First-principles data

At the transition-state theory on rev-vdW-DF2//r2SCAN+rVV10 level, the reaction [C6H5N]H* + Hf(NMe2)4 → [C6H5N]Hf(NMe2)3* + HNMe2 (Hf(NMe2)4 = tetrakis(dimethylamido)hafnium) at a full inhibitor layer of aniline (bound by aniline + OH* → C6H6N* + H2O; 3.8 per nm²), less one molecule per cell, on disordered RuO$_{2}$ on Ru(0001) with an OH density of 3.8 nm⁻² (ruthenium native-oxide model) (lateral cell area 1.57 nm², under 10 Pa of gas) (remark: not checked against measurements; its electronic state is in doubt; one patch of a glass that a learned potential made; with estimated vibrations) shows a log10 of the net rate per site in s⁻¹, ignoring competing reactions (150 °C) of -9.2, a log10 of the net rate per site in s⁻¹, ignoring competing reactions (250 °C) of -8.5 and a log10 of the net rate per site in s⁻¹, ignoring competing reactions (350 °C) of -7.9.
At the transition-state theory on rev-vdW-DF2//r2SCAN+rVV10 level, H2 adsorbed on amorphous SiO2 with 4.1 OH per nm², carrying the product of O-H* + Mo(cht)(CO)3 → O-Mo(CO)3(cht·H)* (1.45 nm² cell, gas at 10 Pa) (remark: not checked against measurements; one patch of a glass that a learned potential made; the slab has a lower form) shows a log10 of the equilibrium fractional coverage by the intact molecule, ignoring reactions (250 °C) of -7.7.